scalar-relativistic PBE0 run on isolated B⁰–Kr⁰ atom pair, most stable electronic state found, E = 0 for the dissociated atoms (remark: not checked against measurements) finished: interatomic potential energy U(r) at r = 2.6 Å = 0.108 eV, interatomic potential energy U(r) at r = 2.8 Å = 0.037 eV, interatomic potential energy U(r) at r = 3 Å = 0.005 eV
scalar-relativistic CCSD(T) run on an isolated pair of neutral Na and V atoms, lowest electronic state found, relative to the separate atoms (remark: not checked against measurements) finished: interatomic potential energy U(r) at r = 0.15 Å = 8956.1 eV, interatomic potential energy U(r) at r = 0.2 Å = 5117.3 eV, interatomic potential energy U(r) at r = 0.25 Å = 3200.0 eV, interatomic potential energy U(r) at r = 0.3 Å = 2158.9 eV, interatomic potential energy U(r) at r = 0.35 Å = 1533.9 eV, interatomic potential energy U(r) at r = 0.4 Å = 1080.3 eV
scalar-relativistic ωB97M-V run on isolated Te⁰–Xe⁰ atom pair, most stable electronic state found, E = 0 for the dissociated atoms (remark: not checked against measurements) finished: interatomic potential energy U(r) at r = 2.4 Å = 1.837 eV, interatomic potential energy U(r) at r = 2.6 Å = 1.006 eV, interatomic potential energy U(r) at r = 2.8 Å = 0.747 eV, interatomic potential energy U(r) at r = 3 Å = 0.503 eV, interatomic potential energy U(r) at r = 3.25 Å = 0.179 eV, interatomic potential energy U(r) at r = 3.5 Å = 0.037 eV
scalar-relativistic LDA run on isolated He⁰–Sb⁰ atom pair, most stable electronic state found, E = 0 for the dissociated atoms (remark: not checked against measurements) finished: interatomic potential energy U(r) at r = 0.35 Å = 613.5 eV, interatomic potential energy U(r) at r = 0.4 Å = 435.4 eV, interatomic potential energy U(r) at r = 0.45 Å = 318.4 eV, interatomic potential energy U(r) at r = 0.5 Å = 239.3 eV, interatomic potential energy U(r) at r = 0.6 Å = 143.7 eV, interatomic potential energy U(r) at r = 0.7 Å = 89.78 eV
scalar-relativistic CCSD(T) run on isolated Ru⁰–Cs⁰ atom pair, most stable electronic state found, E = 0 for the dissociated atoms (remark: not checked against measurements) finished: interatomic potential energy U(r) at r = 0.8 Å = 671.9 eV, interatomic potential energy U(r) at r = 0.9 Å = 428.1 eV, interatomic potential energy U(r) at r = 1 Å = 275.6 eV, interatomic potential energy U(r) at r = 1.1 Å = 176.5 eV, interatomic potential energy U(r) at r = 1.2 Å = 113.8 eV, interatomic potential energy U(r) at r = 1.3 Å = 73.54 eV
scalar-relativistic MP2 run on isolated Na⁰–Sb⁰ atom pair, most stable electronic state found, E = 0 for the dissociated atoms (remark: not checked against measurements) finished: interatomic potential energy U(r) at r = 1.1 Å = 62.91 eV, interatomic potential energy U(r) at r = 1.2 Å = 41.37 eV, interatomic potential energy U(r) at r = 1.3 Å = 27.99 eV, interatomic potential energy U(r) at r = 1.4 Å = 19.46 eV, interatomic potential energy U(r) at r = 1.5 Å = 13.87 eV, interatomic potential energy U(r) at r = 1.6 Å = 10.09 eV
scalar-relativistic PBE0 run on isolated Ca⁰–Ir⁰ atom pair, most stable electronic state found, E = 0 for the dissociated atoms (remark: not checked against measurements; lacks spin-orbit coupling, which matters here) finished: interatomic potential energy U(r) at r = 1.6 Å = 4.087 eV, interatomic potential energy U(r) at r = 1.8 Å = -0.349 eV, interatomic potential energy U(r) at r = 2 Å = -1.802 eV
scalar-relativistic PBE0 run on isolated Sc⁰–Zr⁰ atom pair, most stable electronic state found, E = 0 for the dissociated atoms (remark: not checked against measurements) finished: interatomic potential energy U(r) at r = 0.6 Å = 847.9 eV, interatomic potential energy U(r) at r = 0.7 Å = 514.0 eV, interatomic potential energy U(r) at r = 0.8 Å = 314.8 eV, interatomic potential energy U(r) at r = 0.9 Å = 193.4 eV, interatomic potential energy U(r) at r = 1 Å = 122.9 eV, interatomic potential energy U(r) at r = 1.1 Å = 78.54 eV
scalar-relativistic r2SCAN run on isolated Li⁰–Ir⁰ atom pair, most stable electronic state found, E = 0 for the dissociated atoms (remark: not checked against measurements; lacks spin-orbit coupling, which matters here) finished: interatomic potential energy U(r) at r = 1.3 Å = 5.924 eV, interatomic potential energy U(r) at r = 1.4 Å = 3.300 eV, interatomic potential energy U(r) at r = 1.5 Å = 1.569 eV, interatomic potential energy U(r) at r = 1.6 Å = 0.339 eV, interatomic potential energy U(r) at r = 1.8 Å = -1.348 eV, interatomic potential energy U(r) at r = 2 Å = -2.217 eV
scalar-relativistic LDA run on isolated Kr⁰–Ir⁰ atom pair, most stable electronic state found, E = 0 for the dissociated atoms (remark: not checked against measurements) finished: interatomic potential energy U(r) at r = 0.35 Å = 9416.6 eV, interatomic potential energy U(r) at r = 0.4 Å = 6473.8 eV, interatomic potential energy U(r) at r = 0.45 Å = 4562.4 eV, interatomic potential energy U(r) at r = 0.5 Å = 3243.8 eV, interatomic potential energy U(r) at r = 0.6 Å = 1707.0 eV, interatomic potential energy U(r) at r = 0.7 Å = 972.7 eV
scalar-relativistic Hartree-Fock run on isolated Tc⁰–In⁰ atom pair, most stable electronic state found, E = 0 for the dissociated atoms (remark: not checked against measurements) finished: interatomic potential energy U(r) at r = 0.35 Å = 8354.8 eV, interatomic potential energy U(r) at r = 0.4 Å = 5727.6 eV, interatomic potential energy U(r) at r = 0.45 Å = 4099.4 eV, interatomic potential energy U(r) at r = 0.5 Å = 3038.5 eV, interatomic potential energy U(r) at r = 0.6 Å = 1746.9 eV, interatomic potential energy U(r) at r = 0.7 Å = 1014.3 eV
scalar-relativistic MP2 run on isolated Ga⁰–Bi⁰ atom pair, most stable electronic state found, E = 0 for the dissociated atoms (remark: not checked against measurements; lacks spin-orbit coupling, which matters here) finished: interatomic potential energy U(r) at r = 1.8 Å = 4.557 eV, interatomic potential energy U(r) at r = 2 Å = 0.828 eV, interatomic potential energy U(r) at r = 2.2 Å = -0.532 eV, interatomic potential energy U(r) at r = 2.4 Å = -1.179 eV
scalar-relativistic Hartree-Fock run on isolated Mg⁰–Ga⁰ atom pair, most stable electronic state found, E = 0 for the dissociated atoms (remark: not checked against measurements) finished: interatomic potential energy U(r) at r = 0.5 Å = 743.2 eV, interatomic potential energy U(r) at r = 0.6 Å = 436.6 eV, interatomic potential energy U(r) at r = 0.7 Å = 266.8 eV, interatomic potential energy U(r) at r = 0.8 Å = 158.8 eV, interatomic potential energy U(r) at r = 0.9 Å = 96.48 eV, interatomic potential energy U(r) at r = 1 Å = 61.03 eV
scalar-relativistic ωB97M-V run on isolated O⁰–I⁰ atom pair, most stable electronic state found, E = 0 for the dissociated atoms (remark: not checked against measurements) finished: interatomic potential energy U(r) at r = 0.5 Å = 856.0 eV, interatomic potential energy U(r) at r = 0.6 Å = 484.8 eV, interatomic potential energy U(r) at r = 0.7 Å = 292.1 eV, interatomic potential energy U(r) at r = 0.8 Å = 184.0 eV, interatomic potential energy U(r) at r = 0.9 Å = 116.8 eV, interatomic potential energy U(r) at r = 1 Å = 70.94 eV
scalar-relativistic Hartree-Fock run on isolated C⁰–Sn⁰ atom pair, most stable electronic state found, E = 0 for the dissociated atoms (remark: not checked against measurements) finished: interatomic potential energy U(r) at r = 0.45 Å = 867.4 eV, interatomic potential energy U(r) at r = 0.5 Å = 648.2 eV, interatomic potential energy U(r) at r = 0.6 Å = 366.0 eV, interatomic potential energy U(r) at r = 0.7 Å = 213.4 eV, interatomic potential energy U(r) at r = 0.8 Å = 129.8 eV, interatomic potential energy U(r) at r = 0.9 Å = 81.79 eV
scalar-relativistic CCSD(T) run on an isolated pair of neutral Mn and Ir atoms, lowest electronic state found, relative to the separate atoms (remark: not checked against measurements; lacks spin-orbit coupling, which matters here) finished: interatomic potential energy U(r) at r = 1 Å = 139.2 eV, interatomic potential energy U(r) at r = 1.1 Å = 83.62 eV, interatomic potential energy U(r) at r = 1.2 Å = 49.57 eV, interatomic potential energy U(r) at r = 1.3 Å = 29.05 eV, interatomic potential energy U(r) at r = 1.4 Å = 16.81 eV, interatomic potential energy U(r) at r = 1.5 Å = 9.653 eV
scalar-relativistic Hartree-Fock run on an isolated pair of neutral He and Ca atoms, lowest electronic state found, relative to the separate atoms (remark: not checked against measurements) finished: interatomic potential energy U(r) at r = 0.05 Å = 8190.0 eV, interatomic potential energy U(r) at r = 0.07 Å = 5231.4 eV, interatomic potential energy U(r) at r = 0.1 Å = 3123.5 eV, interatomic potential energy U(r) at r = 0.125 Å = 2212.5 eV, interatomic potential energy U(r) at r = 0.15 Å = 1652.0 eV, interatomic potential energy U(r) at r = 0.2 Å = 1022.2 eV
scalar-relativistic r2SCAN run on isolated Cr⁰–Zr⁰ atom pair, most stable electronic state found, E = 0 for the dissociated atoms (remark: not checked against measurements) finished: interatomic potential energy U(r) at r = 0.25 Å = 9898.5 eV, interatomic potential energy U(r) at r = 0.3 Å = 6583.3 eV, interatomic potential energy U(r) at r = 0.35 Å = 4390.9 eV, interatomic potential energy U(r) at r = 0.4 Å = 3034.4 eV, interatomic potential energy U(r) at r = 0.45 Å = 2178.5 eV, interatomic potential energy U(r) at r = 0.5 Å = 1599.1 eV
scalar-relativistic LDA run on an isolated pair of neutral O and Na atoms, lowest electronic state found, relative to the separate atoms (remark: not checked against measurements) finished: interatomic potential energy U(r) at r = 0.3 Å = 940.6 eV, interatomic potential energy U(r) at r = 0.35 Å = 651.9 eV, interatomic potential energy U(r) at r = 0.4 Å = 458.6 eV, interatomic potential energy U(r) at r = 0.45 Å = 326.8 eV, interatomic potential energy U(r) at r = 0.5 Å = 236.0 eV, interatomic potential energy U(r) at r = 0.6 Å = 128.2 eV
scalar-relativistic ωB97M-V run on isolated N⁰–Hg⁰ atom pair, most stable electronic state found, E = 0 for the dissociated atoms (remark: not checked against measurements) finished: interatomic potential energy U(r) at r = 1.1 Å = 38.47 eV, interatomic potential energy U(r) at r = 1.2 Å = 23.83 eV, interatomic potential energy U(r) at r = 1.3 Å = 14.70 eV, interatomic potential energy U(r) at r = 1.4 Å = 9.036 eV, interatomic potential energy U(r) at r = 1.5 Å = 5.582 eV, interatomic potential energy U(r) at r = 1.6 Å = 3.525 eV
scalar-relativistic ωB97M-V run on isolated Ar⁰–Tl⁰ atom pair, most stable electronic state found, E = 0 for the dissociated atoms (remark: not checked against measurements) finished: interatomic potential energy U(r) at r = 0.3 Å = 8448.3 eV, interatomic potential energy U(r) at r = 0.35 Å = 5701.5 eV, interatomic potential energy U(r) at r = 0.4 Å = 3959.5 eV, interatomic potential energy U(r) at r = 0.45 Å = 2815.8 eV, interatomic potential energy U(r) at r = 0.5 Å = 2054.6 eV, interatomic potential energy U(r) at r = 0.6 Å = 1171.5 eV
scalar-relativistic Hartree-Fock run on isolated Kr⁰–Tl⁰ atom pair, most stable electronic state found, E = 0 for the dissociated atoms (remark: not checked against measurements) finished: interatomic potential energy U(r) at r = 0.35 Å = 9970.8 eV, interatomic potential energy U(r) at r = 0.4 Å = 6892.7 eV, interatomic potential energy U(r) at r = 0.45 Å = 4861.0 eV, interatomic potential energy U(r) at r = 0.5 Å = 3460.3 eV, interatomic potential energy U(r) at r = 0.6 Å = 1873.6 eV, interatomic potential energy U(r) at r = 0.7 Å = 1100.5 eV
scalar-relativistic ωB97M-V run on isolated N⁰–Pd⁰ atom pair, most stable electronic state found, E = 0 for the dissociated atoms (remark: not checked against measurements) finished: interatomic potential energy U(r) at r = 1.6 Å = -1.073 eV
scalar-relativistic MP2 run on an isolated pair of neutral F and Ge atoms, lowest electronic state found, relative to the separate atoms (remark: not checked against measurements) finished: interatomic potential energy U(r) at r = 0.15 Å = 9672.1 eV, interatomic potential energy U(r) at r = 0.2 Å = 5529.1 eV, interatomic potential energy U(r) at r = 0.25 Å = 3525.5 eV, interatomic potential energy U(r) at r = 0.3 Å = 2349.8 eV, interatomic potential energy U(r) at r = 0.35 Å = 1584.6 eV, interatomic potential energy U(r) at r = 0.4 Å = 1098.8 eV
scalar-relativistic ωB97M-V run on isolated Ni⁰–W⁰ atom pair, most stable electronic state found, E = 0 for the dissociated atoms (remark: not checked against measurements; lacks spin-orbit coupling, which matters here) finished: interatomic potential energy U(r) at r = 1 Å = 135.6 eV, interatomic potential energy U(r) at r = 1.1 Å = 80.61 eV, interatomic potential energy U(r) at r = 1.2 Å = 47.83 eV, interatomic potential energy U(r) at r = 1.3 Å = 28.23 eV, interatomic potential energy U(r) at r = 1.4 Å = 16.42 eV, interatomic potential energy U(r) at r = 1.5 Å = 9.292 eV
scalar-relativistic Hartree-Fock run on isolated V⁰–Os⁰ atom pair, most stable electronic state found, E = 0 for the dissociated atoms (remark: not checked against measurements; lacks spin-orbit coupling, which matters here) finished: interatomic potential energy U(r) at r = 1.6 Å = 8.065 eV, interatomic potential energy U(r) at r = 1.8 Å = 3.831 eV
scalar-relativistic PBE0 run on isolated F⁰–V⁰ atom pair, most stable electronic state found, E = 0 for the dissociated atoms (remark: not checked against measurements) finished: interatomic potential energy U(r) at r = 0.125 Å = 10247.5 eV, interatomic potential energy U(r) at r = 0.15 Å = 7466.2 eV, interatomic potential energy U(r) at r = 0.2 Å = 4285.5 eV, interatomic potential energy U(r) at r = 0.25 Å = 2659.7 eV, interatomic potential energy U(r) at r = 0.3 Å = 1766.1 eV, interatomic potential energy U(r) at r = 0.35 Å = 1239.5 eV
scalar-relativistic ωB97M-V run on an isolated pair of neutral Ne and Ti atoms, lowest electronic state found, relative to the separate atoms (remark: not checked against measurements) finished: interatomic potential energy U(r) at r = 1.5 Å = 5.431 eV, interatomic potential energy U(r) at r = 1.6 Å = 3.482 eV, interatomic potential energy U(r) at r = 1.8 Å = 1.535 eV, interatomic potential energy U(r) at r = 2 Å = 0.800 eV, interatomic potential energy U(r) at r = 2.2 Å = 0.498 eV, interatomic potential energy U(r) at r = 2.4 Å = 0.337 eV
scalar-relativistic Hartree-Fock run on isolated Ca⁰–Cr⁰ atom pair, most stable electronic state found, E = 0 for the dissociated atoms (remark: not checked against measurements) finished: interatomic potential energy U(r) at r = 1.1 Å = 53.92 eV, interatomic potential energy U(r) at r = 1.2 Å = 37.66 eV, interatomic potential energy U(r) at r = 1.3 Å = 26.67 eV, interatomic potential energy U(r) at r = 1.4 Å = 19.32 eV, interatomic potential energy U(r) at r = 1.5 Å = 14.26 eV, interatomic potential energy U(r) at r = 1.6 Å = 10.59 eV
scalar-relativistic Hartree-Fock run on isolated Na⁰–Te⁰ atom pair, most stable electronic state found, E = 0 for the dissociated atoms (remark: not checked against measurements) finished: interatomic potential energy U(r) at r = 0.7 Å = 401.4 eV, interatomic potential energy U(r) at r = 0.8 Å = 256.0 eV, interatomic potential energy U(r) at r = 0.9 Å = 159.9 eV, interatomic potential energy U(r) at r = 1 Å = 100.8 eV, interatomic potential energy U(r) at r = 1.1 Å = 65.10 eV, interatomic potential energy U(r) at r = 1.2 Å = 43.34 eV
scalar-relativistic ωB97M-V run on an isolated pair of neutral Cr and Cs atoms, lowest electronic state found, relative to the separate atoms (remark: not checked against measurements) finished: interatomic potential energy U(r) at r = 1.3 Å = 51.37 eV, interatomic potential energy U(r) at r = 1.4 Å = 34.75 eV, interatomic potential energy U(r) at r = 1.5 Å = 23.73 eV, interatomic potential energy U(r) at r = 1.6 Å = 16.34 eV, interatomic potential energy U(r) at r = 1.8 Å = 7.712 eV, interatomic potential energy U(r) at r = 2 Å = 3.562 eV
scalar-relativistic CCSD(T) run on isolated As⁰–Rh⁰ atom pair, most stable electronic state found, E = 0 for the dissociated atoms (remark: not checked against measurements) finished: interatomic potential energy U(r) at r = 1.6 Å = 5.181 eV, interatomic potential energy U(r) at r = 1.8 Å = -0.827 eV, interatomic potential energy U(r) at r = 2 Å = -2.630 eV